We ran PBEsol+DMFT on MoWS3Te (space group R3m, no. 160) and found that its highest long-lived on-site d-electron moment in the paramagnetic (PM) phase is 0.045 μ_B and its instantaneous d-shell moment (maximum over sites) is 1.758 μ_B.